Simulation summary

## KI (Fm-3m)
revPBE+D3 results
static dielectric constant ε$_{0}$: 5.1
measured: static permittivity = 5.1 (cubic)